Crystal, Space group, Method, Result
In5S7, C2/m, r2SCAN, elastic tensor component C11 93.8 GPa; elastic tensor component C12 29.4 GPa; elastic tensor component C13 27.7 GPa; elastic tensor component C22 128 GPa; elastic tensor component C23 26.8 GPa; elastic tensor component C33 81.7 GPa
Sc3MgO, Pmmm, r2SCAN, elastic tensor component C11 156 GPa; elastic tensor component C12 61.2 GPa; elastic tensor component C13 16.3 GPa; elastic tensor component C22 159 GPa; elastic tensor component C23 52.5 GPa; elastic tensor component C33 138 GPa
C10H22O4SeSn2, P-1, r²SCAN+rVV10, elastic tensor component C45 -0.1 GPa; elastic tensor component C46 -1.3 GPa; elastic tensor component C56 0.1 GPa
C10H10N6, P-1, r²SCAN+rVV10, elastic tensor component C44 8.8 GPa; elastic tensor component C55 4.5 GPa; elastic tensor component C66 6.1 GPa; elastic tensor component C14 -0.2 GPa; elastic tensor component C15 -3.3 GPa; elastic tensor component C16 -2.1 GPa
La5InS8, I-4, r2SCAN, elastic tensor component C11 119 GPa; elastic tensor component C12 34.8 GPa; elastic tensor component C13 39.8 GPa; elastic tensor component C33 131 GPa; elastic tensor component C44 27.5 GPa; elastic tensor component C66 17.7 GPa
Sc2Co2Zn, C2/c, r2SCAN, elastic tensor component C44 31.9 GPa; elastic tensor component C55 39.8 GPa; elastic tensor component C66 38.0 GPa; elastic tensor component C15 -20.8 GPa; elastic tensor component C25 2.9 GPa; elastic tensor component C35 3.9 GPa
La2AuTe, Cmcm, r²SCAN+rVV10, elastic tensor component C11 91.2 GPa; elastic tensor component C12 38.5 GPa; elastic tensor component C13 60.3 GPa; elastic tensor component C22 112 GPa; elastic tensor component C23 44.1 GPa; elastic tensor component C33 93.2 GPa
AlCrO4, Cmmm, r²SCAN+U, elastic tensor component C44 135 GPa; elastic tensor component C55 173 GPa; elastic tensor component C66 62.6 GPa
FeB-type YNi, Pnma, r2SCAN, elastic tensor component C44 33.9 GPa; elastic tensor component C55 27.3 GPa; elastic tensor component C66 21.1 GPa
HfTiPdCu, P4mm, r2SCAN, elastic tensor component C11 205 GPa; elastic tensor component C12 115 GPa; elastic tensor component C13 122 GPa; elastic tensor component C33 209 GPa; elastic tensor component C44 89.8 GPa; elastic tensor component C66 81.8 GPa
LaMg9Pd3, C2/m, r2SCAN, elastic tensor component C46 -0.2 GPa
Y5InTe4, I4/m, r²SCAN+rVV10, elastic tensor component C16 21.3 GPa